At the rev-vdW-DF2//r2SCAN+rVV10 level, atomic F adsorbed on GaAs(110), with one OH on each top Ga and one H on each top As (coverage 0.74 per nm²) (remark: not checked against measurements; a self-trapped state could be lower; the gap nearly closes, so it's sensitive to the cell and method; the surface is metastable, as it has a lower form; at best metastable, as a reacted form is lower in r2SCAN+rVV10; a bond of the surface opens) shows an adsorption energy (negative if bound) of -3.49 eV and an adsorption energy (against half a free F2 molecule) of -2.31 eV.
At the r2SCAN+rVV10//rev-vdW-DF2 level, CF4 on Ir(211) (remark: the same calculation in rev-vdW-DF2 missed its lab check) shows an adsorption energy (negative if bound) of -0.28 eV and a formation energy (against HF(g), CH4(g) and H2(g)) of 2.25 eV.
At the r2SCAN+rVV10//rev-vdW-DF2 level, cyclo[CH(SiCl3)CHCHCHCH] adsorbed on Sc/Si-terminated ScSi(010) (axes c < a < b) (remark: the same calculation in rev-vdW-DF2 missed its lab check; some starts fell apart, so it may be short-lived) shows an adsorption energy (negative if bound) of -1.86 eV and a formation energy (against HCl(g), SiH4(g), CH4(g) and H2(g)) of 2.22 eV.
According to r2SCAN+rVV10, PH3 adsorbed on bare cubic TaN(100), distorted (coverage 0.65 per nm², intact) (remark: this method missed its lab check; the thin slab distorts; the surface is metastable, as it has a lower form) has an adsorption energy (negative if bound) of -1.00 eV.
At the ωB97M-V//r2SCAN+rVV10 level, TiCl4 on the bare InAs(110) surface (not dissociated, surface concentration 0.64E14 cm-2) (remark: the same calculation in r2SCAN+rVV10 missed its lab check) shows an adsorption energy (negative if bound) of -1.05 eV.
According to rev-vdW-DF2//r2SCAN+rVV10, N2O adsorbed on dehydrated a-SiO2 with strained, exposed Si sites and a free OH density of 1.4 nm⁻² (not dissociated, surface concentration 0.69E14 cm-2) (remark: the same calculation in r2SCAN+rVV10 missed its lab check; one small patch, and a learned potential made the glass; the surface is metastable, as it has a lower form) has an adsorption energy (negative if bound) of -0.24 eV.
According to r2SCAN+rVV10//rev-vdW-DF2, SiCl3OH adsorbed on Si-terminated Mo5Si3(110) (remark: the same calculation in rev-vdW-DF2 missed its lab check) has an adsorption energy (negative if bound) of -0.50 eV and a formation energy (against H2O(g), SiH4(g), HCl(g) and H2(g)) of -3.99 eV.
According to optB88-vdW//rev-vdW-DF2, C6H6 on Ru(10-11) (remark: the same calculation in rev-vdW-DF2 missed its lab check) has an adsorption energy (negative if bound) of -2.39 eV and a formation energy (against CH4(g) and H2(g)) of 3.89 eV.
According to rev-vdW-DF2, H2O on an otherwise clean Ni(111) surface (not dissociated, surface concentration 1.20E14 cm-2) (remark: the same calculation in r2SCAN+rVV10 missed its lab check) has an adsorption energy (negative if bound) of -0.44 eV.
At the HSE06-D3//r2SCAN+rVV10 level, SiH2Cl2 adsorbed on bare α-MoO3(010) (coverage 0.77 per nm², intact) (remark: not checked against measurements; at best metastable, as a reacted form is lower in r2SCAN+rVV10) shows an adsorption energy (negative if bound) of -0.37 eV.
According to HSE06-D3//r2SCAN+rVV10, adsorbed N2O on the Si0.5Ge0.5(100)-2×1 surface with singly H-terminated dimers (one H per dimer atom) (not dissociated, surface concentration 0.82E14 cm-2) (remark: not checked against measurements; one random arrangement of the alloy; at best metastable, as a reacted form is lower in r2SCAN+rVV10) has an adsorption energy (negative if bound) of -0.20 eV.
According to rev-vdW-DF2//r2SCAN+rVV10, Si2H6 on the fully Si–H terminated Si(110) surface (not dissociated, surface concentration 0.80E14 cm-2) (remark: not checked against measurements) has an adsorption energy (negative if bound) of -0.25 eV.